Calculated properties

TiTaAlC in P63mc was studied in HSE06, where its enthalpy of formation equals -0.8 eV atom⁻¹.
Within r2SCAN, Cd₄SSe₂Te in P-4m2 is found to have a volume per atom of 29 Å³ per atom.
Within HSEsol, Ta₁₀AgAu in C2/m is found to have a calculated band gap of 0.0 eV.
ZnHg₂O₃ in Cc was studied in HSE06, where its calculated band gap equals 1.0 eV.
BaTl₂As₂ in R-3m was studied in MACE-MPA-0 (machine-learned potential), where its frequency of the lowest Γ-point optical mode (negative values denote imaginary frequencies) equals 30.72 cm-1.
Within PBEsol, Hg2InAlI4 in P1 (+2.25% biaxial strain in the (001) plane, other dimensions held) (remark: without LO-TO splitting) is found to have a highest-frequency Γ mode without LO–TO splitting of 330 cm-1.
TiCuGa2 in P4/mmm was studied in PET-OMAD-S (machine-learned potential) (remark: without LO-TO splitting), where its highest-frequency Γ mode without LO–TO splitting equals 280 cm-1.
matlockite-type SrFBr was studied in PBEsol (remark: without LO-TO splitting), where its highest-frequency Γ mode without LO–TO splitting equals 288 cm-1.